Calculated properties

crystal, case, theory, remark, O 1s XPS binding energy referred to the vacuum level of the surface before adsorption and calibrated to a single measured peak [eV], binding energy offset of the oxygen 1s photoemission peak from the substrate's own peak [eV], "O 1s CLS in the initial-state approximation, relative to the substrate peak [eV]", core-hole screening contribution to the O 1s BE shift relative to the substrate signal [eV]
(101) face of alpha-cristobalite SiO2 carrying 4.9 hydroxyls per square nanometre as single silanols, "surface O atom (bonded to H and Si, and to Hf of the adsorbate; level with the adsorbate-free surface's top heavy atom) beside the adsorbed product of the step O-H* + Hf(OEt)4 → O-Hf(OEt)3* + EtOH, surface concentration Γ = 0.61 nm⁻²", r²SCAN ΔSCF on r²SCAN+rVV10 geometries, "its lab check passed, but had no case like this; the product may have lower forms", 538.99, 1.01, 0.78, 0.23
bare alpha-Al2O3 (0001), "O atom (bonded to C and Ti, and to Al of the surface; one of 3 alike) of intact adsorbed Ti(OiPr)4, surface concentration Γ = 0.73 nm⁻²", r²SCAN ΔSCF on r²SCAN+rVV10 geometries, "its lab check passed, but had no case like this", 536.91, 1.58, 1.78, -0.20
amorphous HfO2 bearing 6.7 OH groups per square nanometer, "surface O atom (bonded to H and Hf, and to Ga of the adsorbate; donating an H bond to O; 1.3 Å below the adsorbate-free surface's top heavy atom) beside intact adsorbed GaEt3, surface concentration Γ = 0.84 nm⁻²", r²SCAN ΔSCF on r²SCAN+rVV10 geometries, "its lab check passed, but had no case like this; one small patch, and a learned potential made the glass", 535.63, 1.28, 0.49, 0.79